Calculated properties

Mo$_4$CdPbB$_4$ [I-42m, #121]
functional: r²SCAN
density: 9.27 g/cm³
energy above competing phases: 103 meV/atom
cohesive energy: 5.43 eV/atom
states at Fermi level: 0.38 per eV per atom

Sr$_2$Be$_3$Al$_2$O$_8$ [Pmn2$_1$, #31]
functional: r²SCAN
density: 3.87 g/cm³
energy above competing phases: 104 meV/atom
cohesive energy: 6.04 eV/atom

Rb$_2$LiInF$_6$ [Fm-3m, #225]
functional: r²SCAN
density: 4.59 g/cm³
energy above competing phases: -24 meV/atom
cohesive energy: 4.10 eV/atom

SrLaInS$_4$ [Pmc2$_1$, #26]
functional: r2SCAN+rVV10
density: 4.61 g/cm³
energy above competing phases: 33 meV/atom
cohesive energy: 4.91 eV/atom

TiSi$_5$O$_{12}$ [P2, #3]
functional: r2SCAN+U
density: 2.60 g/cm³

LiIrSn2 [Fm-3m]
functional: optB86b-vdW
density: 10.26 g/cm³
energy above competing phases: 74 meV/atom
states at Fermi level: 0.37 per eV per atom

Ca$_3$TiO$_5$ [P4/mmm, #123]
functional: r²SCAN
density: 3.50 g/cm³
energy above competing phases: 88 meV/atom
cohesive energy: 6.05 eV/atom

CaSnSe2 [I41/amd]
functional: r2SCAN+rVV10
density: 4.95 g/cm³
energy above competing phases: 40 meV/atom
cohesive energy: 4.14 eV/atom

Mg$_3$ZnIn$_8$S$_{16}$ [Pm, #6]
functional: r2SCAN+rVV10
density: 4.26 g/cm³
energy above competing phases: 7 meV/atom
cohesive energy: 3.76 eV/atom

defect chalcopyrite CdAl$_2$Te$_4$
functional: r2SCAN+rVV10
density: 4.96 g/cm³
energy above competing phases: -25 meV/atom
cohesive energy: 3.23 eV/atom
measured: density = 5.1 g/cm³ (defect chalcopyrite, structure uncertain)

Ag$_4$SCl$_2$ [Fd-3m, #227]
functional: r2SCAN+rVV10
density: 5.48 g/cm³
energy above competing phases: 126 meV/atom
cohesive energy: 2.94 eV/atom

Sr$_{15}$Ti$_{16}$SnO$_{48}$ [Fmm2, #42], nonmagnetic calculation
functional: HSE06
density: 5.16 g/cm³

C$_{17}$H$_{23}$ [P-3, #147]
functional: r2SCAN+rVV10
density: 1.11 g/cm³
energy above competing phases: 27 meV/atom
cohesive energy: 4.78 eV/atom

Ta$_2$Co$_5$Ir [P4/mmm, #123]
functional: r²SCAN
density: 14.12 g/cm³
cohesive energy: 6.02 eV/atom
states at Fermi level: 0.482 per eV per atom

RbZnAlF$_6$ [Pnma, #62]
functional: r2SCAN+rVV10
density: 4.08 g/cm³
energy above competing phases: -21 meV/atom
cohesive energy: 4.63 eV/atom

Pd5CuAu3In [C2/m]
functional: r²SCAN
density: 13.65 g/cm³
energy above competing phases: 44 meV/atom
cohesive energy: 3.94 eV/atom
states at Fermi level: 0.38 per eV per atom